Simulation summary

monoclinic ZrO₂(1̄11) hydroxylated to 4.5 bridged OH groups/nm², Hf atom (bonded to 4 I, and to 2 O of the surface) of intact adsorbed HfI4, coverage = 0.75/nm2 by r2SCAN+rVV10 (remark: a bond of the surface opens) => shortest bond length Hf-I 2.79 Å, longest bond length Hf-I 2.92 Å, shortest bond length Hf-O (to the surface) 2.06 Å, longest bond length Hf-O (to the surface) 2.09 Å, height above the adsorbate-free surface's top heavy atom 1.5 Å